Simulation summary

PtOF3 [C2/m], at the lattice parameters of NiOF3 / rVV10 / average nearest-neighbour interatomic distance 1.840 angstrom / mean Pt-site bond distance (CN = 6) 2.135 angstrom
TiVN2 (titanium vanadium nitride) [R-3m], +2.4% [11-20] uniaxial strain, lateral dimensions fixed / r2SCAN / average nearest-neighbour interatomic distance 2.083 angstrom / minimum first-shell coordination distance d_min of Ti 2.092 angstrom / longest Ti–neighbour distance in the first coordination sphere 2.116 angstrom
strontium zirconate (SrZrO3) [Cmcm], under +5.4% shear between [100] and [001] / HSE06 / average nearest-neighbour interatomic distance 2.183 angstrom / minimum first-shell coordination distance d_min of O 2.084 angstrom / longest O–neighbour distance in the first coordination sphere 2.103 angstrom
Rb2O8IBr [I-4m2], on the lattice of Cs2O8IBr / r2SCAN / average nearest-neighbour interatomic distance 1.942 angstrom / mean first-shell distance at the Rb site 3.273 angstrom
intermetallic FeRhPt [I4mm], under +3.6% shear between [001] and [100] / PBEsol (remark: not the ground state) / average nearest-neighbour interatomic distance 2.548 angstrom / minimum first-shell coordination distance d_min of Pt 2.590 angstrom / longest Pt–neighbour distance in the first coordination sphere 2.804 angstrom
IrSn2 [Fm-3m], +1.5% biaxial strain in the (110) plane, other dimensions held / r2SCAN / average nearest-neighbour interatomic distance 2.781 angstrom / minimum first-shell coordination distance d_min of Ir 2.781 angstrom / longest Ir–neighbour distance in the first coordination sphere 2.795 angstrom
intermetallic NiAg6 [I4/mmm] / r2SCAN (remark: doubtful: the cells may differ in a second way, such as a distortion that only some of them made, so their differences needn't come from the stated change) / average nearest-neighbour interatomic distance 2.780 angstrom / a-axis lattice constant 2.883 angstrom / lattice parameter c 27.35 angstrom / mean Ag-site bond distance (CN = 14) 3.014 angstrom
Ga2B2N3P [R3m], at the lattice parameters of In2B2N3P / r2SCAN+rVV10 / average nearest-neighbour interatomic distance 1.745 angstrom / mean first-shell distance at the Ga site 1.893 angstrom
4H-Ag [P63/mmc], +2% uniaxial strain along [11-20], other dimensions held / r2SCAN / average nearest-neighbour interatomic distance 2.905 angstrom / minimum first-shell coordination distance d_min of Ag 2.905 angstrom / longest Ag–neighbour distance in the first coordination sphere 2.949 angstrom
Ag7Au2Sn3 [P3m1], on the lattice of Ag7Cu2Sn3 / PBEsol / average nearest-neighbour interatomic distance 2.834 angstrom / mean first-shell distance at the Au site 2.900 angstrom
In2Zr2Se3S3 [Pm], +3% biaxial strain in the (001) plane, other dimensions held / r2SCAN / average nearest-neighbour interatomic distance 2.674 angstrom / minimum first-shell coordination distance d_min of Se 2.766 angstrom / longest Se–neighbour distance in the first coordination sphere 2.844 angstrom
AgMnS2 (silver manganese sulfide) [R3m], at the lattice parameters of AgMnSe2 / PBEsol / average nearest-neighbour interatomic distance 2.500 angstrom / mean first-shell distance at the S site 2.588 angstrom